First-principles data

Calculations on the Zn–Be complex (Zn(Al)–Be(Al)) in w-AlN (charge -1, spin 1/2, about Cs symmetry, nucleus: N with 3 Al at 1.85 to 1.86 Å and 1 Zn at 1.96 Å, 3.32 Å from the atom with the most spin) with r2SCAN on HSE06 geometries yield a quadrupole coupling eQVzz/h of ¹⁴N of 0.90 MHz and a net spin on the atom (in its Voronoi cell) of 0.040 electrons.

Calculations on the Zn–Cd complex (Zn(Ga)–Cd(Ga)) in hexagonal GaN (charge -1, spin 1/2, about C1 symmetry, nucleus: N with 3 Ga at 1.92 to 1.93 Å and 1 Zn at 2.02 Å, 3.07 Å from the atom with the most spin) with r2SCAN on HSE06 geometries (remark: the sign means little, as η is near 1) yield a quadrupole coupling eQVzz/h of ¹⁴N of -0.29 MHz.

With DD-PBE0 on HSE06 geometries, we obtain for a Bi substitutional on Si in sinoite (Si2N2O) (charge -2, spin 1/2, about C1 symmetry, nucleus: N with 2 Si at 1.64 Å, 2.65 Å from the atom with the most spin) (remark: this charge is never the stable one; the sign means little, as η is near 1) a quadrupole coupling eQVzz/h of ¹⁴N of -1.11 MHz.

With r2SCAN on HSE06 geometries, we obtain for Be on B's site next to N on B's site in h-BN in P63/mmc (at the measured lattice, charge 0, spin 1/2, about Cs symmetry, nucleus: N with 1 N at 1.34 Å, 1 B at 1.45 Å and 1 Be at 1.59 Å, 1.34 Å from the atom with the most spin) a quadrupole coupling eQVzz/h of ¹⁴N of 5.40 MHz and a net spin on the atom (in its Voronoi cell) of 0.167 electrons.

With r2SCAN on HSE06 geometries, we obtain for N on O's site next to N on O's site in HfZrO4 in Pc (polar orthorhombic phase, Hf and Zr in alternate (001) planes, charge -1, spin 1/2, on the O site with 2 Hf and 1 Zr at a mean 2.11 Å and the O site with 2 Hf and 2 Zr at a mean 2.19 Å, about C1 symmetry, nucleus: N with 2 Hf at 2.10 to 2.17 Å and 1 Zr at 2.21 Å, part of the defect and with the most spin) (remark: this charge is never the stable one) a quadrupole coupling eQVzz/h of ¹⁴N of 5.72 MHz and a net spin on the atom (in its Voronoi cell) of 0.793 electrons.